DFT results

ωB97M-V/C-PCM//B3LYP-D4 predicts that aqueous-phase Si–Cl bond breaking by F⁻ attack on a Si(SiH3)3–Cl cluster representing silicon after halogen etching (associative attack at 1 molar etchant, with 2 more water molecules included explicitly) (remark: this method missed its lab check; no saddle was found, so a constrained structure stands in for it) has a ΔG‡(TS2) with respect to the separated reactants for Si–Cl bond scission at 25 °C of -19.1 kJ/mol.
r2SCAN-D4/SMD//B3LYP-D4 gives the aqueous cleavage of the B-O bond of B(OH)2-OPO(OH)2 (a cluster model of borophosphosilicate glass) by water (helped by H3PO4) (associative attack at 1 molar etchant, with 3 more water molecules included explicitly) (remark: this method missed its lab check; in ωB97M-V/SMD it lies below a neighboring minimum, so is no barrier from that side) a ΔG of TS2 vs. separated reactants (H transfer, 25 °C) of -17.3 kJ/mol.
LC-ωPBE-D3(BJ)/SMD//B3LYP-D4 predicts that aqueous Si–N cleavage in a silicon nitride cluster model (ring Si(NH2)2NH(SiH2NH)2, site Si(NH2)2-NH, etching species HF2⁻) (associative attack at 1 molar etchant, with 3 more water molecules included explicitly) (remark: this method missed its lab check; in ωB97M-V/SMD it lies below a neighboring minimum, so is no barrier from that side) has a ΔG of TS2 vs. separated reactants (H transfer, 25 °C) of 36.6 kJ/mol and a free energy of the third activated complex (H transfer) relative to the sum of the individual reactant free energies at 25 °C of 38.7 kJ/mol.
ωB97M-V/SMD//B3LYP-D4 predicts that the acidic hydrolysis of the SiC or SiCO cluster model Si(OH)3-CH2SiH3 at its Si–C bond by H3O⁺ in the aqueous phase (dissociative reaction path, 1 M etchant, 2 added explicit waters) (remark: this method missed its lab check; no saddle was found, so a constrained structure stands in for it; probably too high, as the hydronium must stay beside the bond) has a Gibbs energy of the second transition state relative to the separated reactants (Si-C breaks, 25 °C) of 135.9 kJ/mol.
ωB97M-V/SMD//B3LYP-D4 predicts that the aqueous cleavage of the Ge-H bond of GeH(GeH3)2-H (a cluster model of germanium) by water (helped by ethylenediamine) (associative attack at 1 molar etchant, with 3 more water molecules included explicitly) (remark: this method missed its lab check; no saddle was found, so a constrained structure stands in for it) has a ΔG‡(TS2) with respect to the separated reactants for Ge–H bond scission at 25 °C of 148.6 kJ/mol.
PBE0-D3(BJ)/SMD//B3LYP-D4 gives the aqueous cleavage of the Si-N bond of Si(NHSiH3)2(OH)-NHSiH3 (a cluster model of silicon nitride) by water (helped by NH4⁺) (associative attack at 1 molar etchant, with 3 more water molecules included explicitly) (remark: this method missed its lab check; in ωB97M-V/SMD it lies below a neighboring minimum, so is no barrier from that side) a ΔG‡(TS2) with respect to the separated reactants for Si–N bond scission at 25 °C of 39.1 kJ/mol.
r2SCAN-D4/SMD//B3LYP-D4 gives the aqueous cleavage of the Si-O bond of Si(OH)2-O in the ring Si(OH)2O(Si(OH)2O) (a cluster model of strained SiO2) by acid hydrolysis with H3O⁺ (3 further explicit waters, etchant at 1 mol/L, associative path) (remark: this method missed its lab check; the vibrations don't confirm a saddle; probably too high, as the hydronium must stay beside the bond) a Gibbs free energy ΔG at 25 °C of the second transition state, involving cleavage of the Si–O bond and 2 hydrogen transfers, referenced to infinitely separated reactants of 42.6 kJ/mol.
LC-ωPBE-D3(BJ)/SMD//B3LYP-D4 predicts that the aqueous cleavage of the Si-Ge bond of SiH(GeH3)(SiH3)-GeH3 (a cluster model of SiGe) by water (3 further explicit waters, in pure water, associative path) (remark: this method missed its lab check; no saddle was found, so a constrained structure stands in for it) has a ΔG‡(TS2) with respect to the separated reactants for Si–Ge bond scission at 25 °C of 137.0 kJ/mol.